With rev-vdW-DF2, we obtain for an ordered monolayer of the thiol C4H10S (R-SH → RS* + H*, R = butyl, H* on a surface anion) on pristine (10$\bar{1}$0) face of GaN (packing density 4.06 molecules/nm², 2 per supercell) (remark: not checked against measurements) a reaction energy per molecule (from the uncoated surface and the gas, negative if favourable) of -2.96 eV and a reaction energy per area (from the uncoated surface and the gas, negative if favourable) of -12.0 eV/nm².
Calculations on the first intermediate in the aqueous cleavage of the Si-N bond of Si(NH2)2(OH)-N(SiH3)2 (a cluster model of silicon nitride) by HF with HCl (3 further explicit waters, etchant at 1 mol/L, its parts already together, associative path; at this point: adduct) with ωB97M-V/SMD//B3LYP-D4 yield a Si-N Wiberg bond order (bond to the leaving group) of 0.68, an intrinsic atomic orbital charge on the central Si of 1.81 e, an intrinsic atomic orbital charge on the leaving N of -1.34 e and a Si-F Wiberg bond order (new bond) of 0.50.
With PBEsol, we obtain for Al on the Co site at the coincidence interface between B20 CoSi(001) and N-terminated TiN(111) (1 solute per 1.15 nm², 6:15 surface unit cell match, twist angle 0°, TiN strain 1.5% and -2.4%) (remark: the same calculation in r2SCAN missed its lab check; an idealized interface, with no sites tried inside the TiN; the interface was relaxed in a higher electronic state) a Rice-Wang change in the work of separation per solute atom (negative if embrittling) (solute on the CoSi fracture surface) of 0.60 eV.
Calculations on In solute at the (11$\bar{2}$4)[1$\bar{1}$00] symmetrical tilt grain boundary in hcp Ru (area per solute atom of 0.65 nm²) with r2SCAN (remark: not checked against measurements; the host has moments that may be an artifact) yield a free-surface segregation energy from a substitutional site in bulk Ru (negative if bound) (solute at its most stable site on either fracture surface) of -3.00 eV.
Calculations on the band of the rock of CH3 bonded to C (mixed with the rock of CH3 bonded to N; rock of CH2 bonded to C and N; the 2nd highest in wavenumber of 3 such; 3 modes per cell) at the reacting site after the step Hf(NEtMe)4 → Hf(NEtMe)3* + NEtMe* on bare (0001) facet of β-phase Si$_3$N$_4$ (simulation cell of 1.5 nm²) with r2SCAN+rVV10 (remark: not checked against measurements; the product may have lower forms) yield an infrared intensity (per cell, field normal to the surface) of 2.0 km/mol.
Calculations on the reaction Ni(CH2CHCH2)(Cp)* → Ni(CH2CHCH2)* + (Cp)* on Si-terminated NiSi2(111) precovered with 5.2 I per nm² (A = 1.15 nm²) with optB88-vdW//rev-vdW-DF2 (remark: the same calculation in rev-vdW-DF2 missed its lab check on clean surfaces' barriers; DFT didn't follow the whole path) yield an activation barrier from the adsorbed reactant of 0.97 eV.
With DD-RSH-CAM, we obtain for a potassium dopant on a zinc site in ordered Mg$_{0.5}$Zn$_{0.5}$O [Pmc2$_1$, orthorhombic] (ordered alloy) (remark: this method missed its lab check on levels) an emission width at 300 K (electron capture at charge 0) of 0.69 eV.
With r2SCAN-D4/SMD//B3LYP-D4, we obtain for the aqueous cleavage of the Ge-Ge bond of GeH3-GeH3 (a cluster model of germanium) by F⁻ with NH4⁺ (3 further explicit waters, etchant at 1 mol/L, its parts already together, direct path with no adduct) (remark: this method missed its lab check; no saddle was found, so a constrained structure stands in for it) a Gibbs energy of the first transition state relative to the separated reactants (Ge-F forms and Ge-Ge breaks, 25 °C) of 143.6 kJ/mol and a Gibbs energy of the second transition state relative to the separated reactants (Ge-O forms, 25 °C) of 142.4 kJ/mol.
With LAK with a full core hole on r2SCAN geometries, we obtain for an O atom (neighbours Ga at 1.80 Å (which has 4 O), Ga at 1.89 Å (3 O), Zn at 1.94 Å (4 O); 3.0 Å from the defect) at an O vacancy (charge 0; the missing O was bonded to 1 In, 1 Ga and 1 Zn; nearest metals Zn at 1.5 Å, Ga at 1.7 Å, In at 2.5 Å, In at 3.1 Å and Ga at 3.4 Å) in amorphous In-Ga-Zn oxide (In:Ga:Zn = 3:2:1) (1 eV broadening, energy scale calibrated to ZnO's measured peak) (remark: not checked against measurements; a learned potential made the glass) a peak cross-section of the O K-edge absorption (1st of 2 peaks) of 1.00 Mb and a peak cross-section of the O K-edge absorption (2nd of 2 peaks) of 0.89 Mb.
With rev-vdW-DF2, we obtain for MoOF$_4$ adsorbed on Mo(110) with an Zn precoverage of 14.3 nm⁻² (A = 1.12 nm²) (remark: this method missed its lab check on clean surfaces; it may split as it lands; it binds differently on the clean surface) a change in adsorption energy from the clean surface (positive if weaker) of 2.40 eV.
Calculations on germanium-doped c-BN (F-43m) (Ge on 6.25% of N sites, 5.3×10²¹ Ge atoms per cm³) (ordered neutral dopants, r2SCAN lattice parameters of the pristine host, site symmetry -43m, spin-orbit coupling neglected) with r2SCAN (remark: not checked against measurements; another form is close in energy, and other methods may prefer it; its carriers are neither clearly free nor bound) yield a shift of the conduction band edge on doping (aligned at the host's cores) of 0.098 eV, a spectral weight kept by the conduction band edge of 93 %, a share of the conduction band edge on Ge of 7.8 % and a spin splitting of the conduction band edge (minority minus majority) of 0.060 eV.
Calculations on Nb_6 on low-temperature (α) cristobalite SiO$_2$(101), 4.9 F·nm⁻² (adsorption only, no surface reaction) with HSE06+D3(BJ)//r2SCAN+rVV10 (remark: the same calculation in r2SCAN+rVV10 missed its lab check; may include a change of the surface itself; rests on an intact structure that is metastable against reacting with the surface) yield an energy of the heaped or upright form less the flat-lying form of -3.19 eV.